Computed values

MgHfPt4Zn2 (space group P4/mmm)
functional: GAM
formation energy: -0.68 eV/atom

Si₂Te₃ (space group P3̄1m, trigonal)
functional: r2SCAN+rVV10
density: 5.164 g/cm³
mean distance to the nearest neighbour: 2.534 Å
lattice constant a: 6.790 Å
lattice constant c: 7.070 Å
mean distance from Si to its 4 nearest neighbours: 2.650 Å
observed: Si2Te3 (hexagonal, P-31c): density = 4.5 g/cm³

Ba₂LaNbO₆ (space group C2/m, monoclinic), +2% uniaxial deformation along [010]
functional: DD-RSH-CAM+SOC
computed smallest direct gap: 5.818 eV

HfMoC (space group P31m, trigonal)
functional: HSE06
density of states within about 0.2 eV of the Fermi level: 0.402 states/eV per atom

AuAg2Sn2Sb (space group R-3m)
functional: LDA
remark: doubtful: it includes the strain energy of another functional's geometry
formation energy: 0.23 eV/atom

Y₂La₄Pd₃Pt₃ (space group I4/mmm, tetragonal)
functional: HSEsol
density of states within about 0.4 eV of the Fermi level: 0.597 states/eV per atom

Co₂AuSn₂ (space group P3m1, trigonal), at 3 GPa
functional: PET-OMat-S (machine-learned potential)
volume: 16.8 Å³/atom

Ga₂Al₄P₅As (space group P3m1, trigonal)
functional: DD-RSH-CAM
computed smallest direct gap: 2.745 eV

BaHN (space group Pnma, orthorhombic)
functional: PBEsol
formation energy: -0.68 eV/atom
observed: BaHN (Fm-3m): formation enthalpy = -53.8 kcal/mol (298 K)

Ga₄AlBP₆ (space group P3m1, trigonal)
functional: r2SCAN
mean electron effective mass: 0.23 m_e

In5P2As3 (space group R3m)
functional: PBEsol
elastic constant C44: 24.95 GPa
Poisson's ratio (Hill average): 0.294
Vickers hardness (empirical estimate): 4.291 GPa
longitudinal speed of sound in a polycrystal: 4.294 km/s
transverse speed of sound in a polycrystal: 2.319 km/s
elastic Debye temperature: 256.7 K

ZnCo₂Ga (space group Fm3̄m, cubic)
functional: rev-vdW-DF2
volume: 11.7 Å³/atom

W₄NbC₅ (space group Amm2, orthorhombic)
functional: PBEsol
lowest optical phonon at the zone centre (negative if imaginary): 156.0 cm⁻¹
electron-phonon coupling constant λ: 0.265
electrons' mean free path at 300 K: 11.19 nm

B27 TiSi, biaxial ε∥ = -0.5%, (001) plane
functional: LAK
volume: 14.9 Å³/atom

Mg₄Al (space group Immm, orthorhombic)
functional: PBEsol
formation energy: 0.02 eV/atom

Sn2CSi (space group C2)
functional: PET-MAD-S 1.6 (machine-learned potential)
formation energy: 0.54 eV/atom

Li₂TiCl₆ (space group R3̄, rhombohedral)
functional: HSE06+D3
computed smallest direct gap: 3.623 eV

NbPt₆Sn (space group P4/mmm, tetragonal)
functional: PBEsol
bulk modulus: 244 GPa

BaNi₂P₂ (space group I4/mmm, tetragonal)
functional: r2SCAN
remark: without LO-TO splitting
highest zone-center phonon frequency: 334 cm-1

kesterite-type MgCu₂SnSe₄, [110], [001] shear strain component = +3%
functional: r2SCAN
energy relative to the unstrained cell: 2.161 meV/atom
shear stress: 0.960 GPa

MgLa2GeO6 (space group R-3), at 20 GPa
functional: PBE0
computed smallest direct gap: 6.820 eV

ordered CaMgSi₁.₅Ge₁.₅ (space group Pm, monoclinic)
functional: r2SCAN
highest zone-centre vibration of the computed cell: 392.2 cm⁻¹
energy of mixing from CaMgSi3 and CaMgGe3 in the Pmn21 structure: -32.60 meV/atom

TeSeO₄ (space group Ima2, orthorhombic)
functional: r2SCAN
formation energy: -0.90 eV/atom

Y₂CrN (space group R3̄m, rhombohedral), biaxial ε∥ = +3%, (0001) plane
functional: HSE06
volume: 21.8 Å³/atom